Calculated properties

With r²SCAN, we obtain for orthorhombic MoOsBe (Ima2, no. 46) a modulus of rigidity of 164 GPa and a Young modulus of 415 GPa.